AuCuSr₃ (C2/m, No. 12) / r2SCAN / plasma frequency 2.50 eV / rms Fermi velocity 3.43 ×10⁵ m/s / resistivity times mean free path 29.3 ×10⁻¹⁶ Ω m² / lowest plasma frequency 2.19 eV / highest plasma frequency 2.83 eV / resistivity times mean free path along best axis 23.7 ×10⁻¹⁶ Ω m²
RuCoGd (Imma, No. 74) / r2SCAN / net magnetic moment 1.71 μB/atom
PdBa₄ (P2/m, No. 10) / r2SCAN+rVV10 / elastic constant (C44) 9.6 GPa / elastic constant (C55) 2.0 GPa / elastic constant (C66) 8.6 GPa / elastic constant (C15) 0.2 GPa / elastic constant (C25) -0.1 GPa / elastic constant (C35) -3.2 GPa
AgPt₂V (P4/mmm, No. 123) / r2SCAN / mean spins with what they induce (V) 1.46 μB
VZrO₄ (P2₁/c, No. 14) / r2SCAN+U / elastic constant (C44) 144 GPa / elastic constant (C55) 93.0 GPa / elastic constant (C66) 183 GPa / elastic constant (C15) 40.1 GPa / elastic constant (C25) -6.2 GPa / elastic constant (C35) 15.9 GPa
Cu₄KSb₂ (R-3m, No. 166) / r2SCAN / reflectance (450 nm) 44 % / reflectance (550 nm) 43 % / reflectance (633 nm) 36 % / reflectance (650 nm) 38 %
BaS₂ (Immm, No. 71) / r2SCAN+rVV10 / formation energy -1.65 eV/atom
Rb2Pu3Se6 (C2/m) / r2SCAN+rVV10 / net spin moment (with spin-orbit coupling) 13.58 μB per formula unit
AuAg₂GeTe₄ (I-42m, No. 121) / r2SCAN+rVV10 (remark: metallic, and in good metals electrons carry most of the heat) / bulk over shear modulus 4.52 / longitudinal sound speed 3.17 km/s / transverse sound speed 1.31 km/s / mean sound speed 1.48 km/s / Debye temperature 142 K / minimum lattice thermal conductivity 0.33 W/(m K)
Ag₅La₆ (Immm, No. 71) / r2SCAN / interband ε2 (3 eV) 7.1 / interband ε2 (5 eV) 4.1
IrRhLa₂P₂O₂ (P-4m2, No. 115), 193Ir Mössbauer spectrum / r2SCAN / isomer shift against Ir metal (Ir) -0.25 mm/s
Ag₂SbAsSe₄ (Imma, No. 74) / r2SCAN / bulk modulus 67 GPa
SnAlPd₁₄ (P4/mmm, No. 123) / r2SCAN / elastic constant (C11) 254 GPa / elastic constant (C12) 109 GPa / elastic constant (C13) 171 GPa / elastic constant (C33) 209 GPa / elastic constant (C44) 80.6 GPa / elastic constant (C66) 25.0 GPa
BaGeRuO₆ (P312, No. 149) / HSE06 / computed band gap 1.72 eV
BiPd₄Ca₂Sb₃ (P-4m2, No. 115) / r2SCAN / nearest neighbours (Pd–Sb) 2.57 Å / nearest neighbours (Pd–Bi) 2.76 Å / nearest neighbours (Ca–Pd) 3.40 Å
GaAuRhBa₂ (P4/nmm, No. 129) / r2SCAN / states at the Fermi level per eV per atom of its element (Ba 5d) 0.52 / states at the Fermi level per eV per atom of its element (Rh 4d) 0.25 / states at the Fermi level per eV per atom of its element (Au 5d) 0.019 / states at the Fermi level per eV per atom of its element (Ga 4s) 0.057 / states at the Fermi level per eV per atom of its element (Ga 4p) 0.34
IrAg₂Cl₂F₄ (P-1, No. 2) / r2SCAN / hole mass (at 16° from the normal to the ac plane) 0.98 m_e / hole mass (at 22° from c) 1.3 m_e / hole mass (at 23° from a) 2.3 m_e
Ag₂SiS₃ (Cc, No. 9) / r2SCAN / electron mass (at 3° from c) 0.21 m_e / electron mass (along b) 0.24 m_e / electron mass (at 3° from the normal to the bc plane) 0.29 m_e
C₁₈H₁₈N₄O₈S₂Zn (P-1, No. 2) / r2SCAN+rVV10 / elastic constant (C45) 3.2 GPa / elastic constant (C46) 1.5 GPa / elastic constant (C56) 3.4 GPa
Ti₂MgO₅ (C2/c, No. 15) / r2SCAN shifted to the HSE06 gap / refractive index at long wavelengths 2.17 / electronic permittivity 4.72 / refractive index at 589 nm 2.24 / birefringence at long wavelengths 0.093 / birefringence at 589 nm 0.108 / Abbe number 23; vs observed: Ti2MgO5 (Cmcm): refractive index 2.11 (at 589 nm, least principal value)
PtNiO₂ (R-3m, No. 166) / r2SCAN+U / interband ε2 (0.5 eV) 23 / interband ε2 (0.75 eV) 16 / interband ε2 (1 eV) 9.1 / interband ε2 (1.25 eV) 6.8 / interband ε2 (1.5 eV) 5.6 / interband ε2 (2 eV) 5.4
C₁₂H₂₀Cl₂ORuS (P-1, No. 2) / r2SCAN+rVV10 / electrons per atom (filled shells, Ru 4d) 6.8 / band centre from the valence band top (filled shells, Ru 4d) -1.82 eV / electrons per atom (filled shells, H 1s) 0.7 / band centre from the valence band top (filled shells, H 1s) -5.69 eV / electrons per atom (filled shells, C 2p) 3.0 / band centre from the valence band top (filled shells, C 2p) -5.44 eV
Mn₂YO₆ (P-31m, No. 162) / r2SCAN+U / magnetisation 0.57 T / spin polarisation at Fermi level 100 %
Mg3RhIn3 (P63/mmc) / r2SCAN / mean Bader charge (Mg) 1.49 e / mean Bader charge (Rh) -3.16 e / mean Bader charge (In) -0.43 e
Ag₈BaAs₄ (I4/m, No. 87) / r2SCAN / plasma frequency 2.61 eV / rms Fermi velocity 4.40 ×10⁵ m/s / resistivity times mean free path 32.8 ×10⁻¹⁶ Ω m² / lowest plasma frequency 1.59 eV / highest plasma frequency 3.91 eV / resistivity times mean free path along best axis 15.0 ×10⁻¹⁶ Ω m²
skutterudite Os₄PrSb₁₂ / r2SCAN / reflectance (450 nm) 52 % / reflectance (550 nm) 47 % / reflectance (633 nm) 46 % / reflectance (650 nm) 47 %
Ru₂BaGe₂B (P4/mmm, No. 123) / r2SCAN / states at the Fermi level 0.27 per eV per atom
Zr3TiZn4 (P4/mmm) / r2SCAN (remark: metallic, and in good metals electrons carry most of the heat) / bulk over shear modulus 2.13 / longitudinal sound speed 5.17 km/s / transverse sound speed 2.78 km/s / mean sound speed 3.10 km/s / Debye temperature 355 K / minimum lattice thermal conductivity 0.88 W/(m K)
InSc₃Li₄S₈ (R-3m, No. 166) / r2SCAN shifted to the HSE06 gap / computed onset above band gap 0.11 eV / onset of direct absorption at 10 per μm 3.36 eV / direct absorption at 589 nm 0.00 per μm / efficiency of an ideal solar cell 0.5 μm thick by direct absorption 12.4 %
Ba3IrO6 (P4/mnc) / r2SCAN / mean Bader charge (Ba) 1.58 e / mean Bader charge (Ir) 2.30 e / mean Bader charge (O) -1.17 e
Ca4Cu3In (Pmm2) / r2SCAN / resistivity times mean free path along worst axis 26.5 ×10⁻¹⁶ Ω m²
TiH2Cl3 (P63/mmc) / r2SCAN+U+rVV10 / distance to the next valence band of its spin 0.00 eV